{"formula": "Au", "sg": "Fm-3m", "case": "stretched along [100], otherwise unconstrained", "xc": "DFT-r2SCAN", "[010] lateral strain at a longitudinal tensile strain of 1% [%]": -0.5, "[010] lateral strain at a longitudinal tensile strain of 2.5% [%]": -1.1, "[010] lateral strain at a longitudinal tensile strain of 5% [%]": -2.1, "[010] lateral strain at a longitudinal tensile strain of 7.5% [%]": -3.0}
{"formula": "gaseous IrS", "case": "name: iridium monosulfide", "xc": "ωB97M-V without VV10//ωB97X-D3(BJ)", "remark": "not checked against measurements", "orientationally averaged static electronic polarizability [Å3]": 9.60}
{"formula": "tungsten cluster (n = 5) on a monolayer MoTe2 support", "case": "most stable three-dimensional or standing geometry", "xc": "r2SCAN+rVV10", "minimum intra-cluster W-W bond length [Å]": 2.33, "shortest interatomic distance to Te in the surface [Å]": 2.79, "net Bader charge of the cluster [e]": 0.82, "cluster net spin magnetic moment from Hirshfeld analysis [μ_B]": 0.8, "cluster–substrate binding energy excluding the relaxation of the detached cluster (positive = bound) [eV]": 4.27}
{"formula": "gaseous PdH", "case": "name: palladium monohydride", "xc": "ωB97M-V//ωB97X-D3(BJ)", "lowest-energy spin multiplicity": 2}